Crystal & Case & Theory & Remark & Result \\
\hline
CH$_{2}$CHCHCH$_{2}$(ads) on TiN(100) with N/Ti termination & - & rev-vdW-DF2 & - & minimum adsorbate–surface C–Ti distance 2.25 angstrom; max. C-C bond length (adsorbate) 1.46 angstrom \\
AlMe3 adsorbed on bare rutile TiO2(110) & coverage 0.87 per nm², intact & r²SCAN+rVV10 & partly dissociated, with a bond stretched by over 18%; at best metastable, as a reacted form is lower in r2SCAN+rVV10 & shortest C-Ti bond length between adsorbate and surface 2.17 angstrom; shortest Al-O bond length between adsorbate and surface 1.81 angstrom; largest Al-C bond length change, adsorbed minus free molecule 0.400 angstrom \\